Simulation summary

1. HfZrCl8 in C2, gap: HSE06, wavelength: 589, thickness: 500: r2SCAN+rVV10 with independent particles and HSE06's gap, at 589 nm refractive index at 589 nm (for photon energies below the direct gap) 2.01, double refraction at 589 nm (if that is longer than the direct-gap wavelength) 0.066
2. triclinic ZnTaNbO6 in P1, No. 1, gap: HSE06, wavelength: 589, thickness: 500: r2SCAN with independent particles and HSE06's gap, at 589 nm refractive index at 589 nm (for photon energies below the direct gap) 2.07, double refraction at 589 nm (if that is longer than the direct-gap wavelength) 0.235
3. monoclinic Dy6ZnTiO12 in Cm, No. 8, gap: HSE06, wavelength: 589, thickness: 500: r2SCAN with independent particles and HSE06's gap, at 589 nm (remark: 4f levels left out) refractive index at 589 nm (for photon energies below the direct gap) 1.98, double refraction at 589 nm (if that is longer than the direct-gap wavelength) 0.035
4. monoclinic Ba(IO3)2 (barium iodate) in C2/c, No. 15, gap: HSE06, wavelength: 589, thickness: 500: r2SCAN+rVV10 with independent particles and HSE06's gap, at 589 nm refractive index at 589 nm (for photon energies below the direct gap) 1.95, double refraction at 589 nm (if that is longer than the direct-gap wavelength) 0.141
5. triclinic GeSiB2As4O13 in P1, No. 1, gap: HSE06, wavelength: 589, thickness: 500: r2SCAN with independent particles and HSE06's gap, at 589 nm refractive index at 589 nm (for photon energies below the direct gap) 1.60, double refraction at 589 nm (if that is longer than the direct-gap wavelength) 0.101
6. monoclinic Li2C2O4 (dilithium oxalate) in P21/c, No. 14, gap: HSE06, wavelength: 589, thickness: 500: r2SCAN with independent particles and HSE06's gap, at 589 nm refractive index at 589 nm (for photon energies below the direct gap) 1.66, double refraction at 589 nm (if that is longer than the direct-gap wavelength) 0.227
7. monoclinic SrTa2Si4O14 in Cm, No. 8, gap: HSE06, wavelength: 589, thickness: 500: r2SCAN with independent particles and HSE06's gap, at 589 nm refractive index at 589 nm (for photon energies below the direct gap) 1.74, double refraction at 589 nm (if that is longer than the direct-gap wavelength) 0.096
8. BiScS3 in Pnma, gap: own, wavelength: 589, thickness: 500: r2SCAN with independent particles and r2SCANh's gap, at 589 nm refractive index at 589 nm (for photon energies below the direct gap) 3.34, double refraction at 589 nm (if that is longer than the direct-gap wavelength) 0.055
9. orthorhombic NaSi2N3 in Cmc21, No. 36, gap: HSE06, wavelength: 589, thickness: 500: r2SCAN+rVV10 with independent particles and HSE06's gap, at 589 nm refractive index at 589 nm (for photon energies below the direct gap) 1.96, double refraction at 589 nm (if that is longer than the direct-gap wavelength) 0.057
10. Sn4O7 in P42/m, gap: G0W0, wavelength: 589, thickness: 500: r2SCAN with independent particles and G0W0's gap, at 589 nm refractive index at 589 nm (for photon energies below the direct gap) 2.22, double refraction at 589 nm (if that is longer than the direct-gap wavelength) 0.258
11. monoclinic SnGe7B24 in Cm, No. 8, gap: HSE06, wavelength: 589, thickness: 500: r2SCAN with independent particles and HSE06's gap, at 589 nm refractive index at 589 nm (for photon energies below the direct gap) 3.60, double refraction at 589 nm (if that is longer than the direct-gap wavelength) 0.599
12. Mg19BeSe20 in P3m1, gap: G0W0, wavelength: 589, thickness: 500: r2SCAN with independent particles and G0W0's gap, at 589 nm refractive index at 589 nm (for photon energies below the direct gap) 2.39, double refraction at 589 nm (if that is longer than the direct-gap wavelength) 0.016
13. Ca7(CN2)3F8 in C2/m, gap: own, wavelength: 589, thickness: 500: r2SCAN with independent particles and r2SCANh's gap, at 589 nm refractive index at 589 nm (for photon energies below the direct gap) 1.69, double refraction at 589 nm (if that is longer than the direct-gap wavelength) 0.342
14. monoclinic TiWMoO8 in P21, No. 4, gap: HSE06, wavelength: 589, thickness: 500: r2SCAN+rVV10 with independent particles and HSE06's gap, at 589 nm refractive index at 589 nm (for photon energies below the direct gap) 2.55, double refraction at 589 nm (if that is longer than the direct-gap wavelength) 0.214
15. chalcopyrite lithium indium ditelluride, gap: G0W0, wavelength: 589, thickness: 500: r2SCAN+rVV10 with independent particles and G0W0's gap, at 589 nm refractive index at 589 nm (for photon energies below the direct gap) 2.69, double refraction at 589 nm (if that is longer than the direct-gap wavelength) 0.013
16. monoclinic Zn3Ti4Mo3O20 in P2/c, No. 13, gap: own, wavelength: 589, thickness: 500: r2SCAN with independent particles and r2SCANh's gap, at 589 nm refractive index at 589 nm (for photon energies below the direct gap) 2.53, double refraction at 589 nm (if that is longer than the direct-gap wavelength) 0.232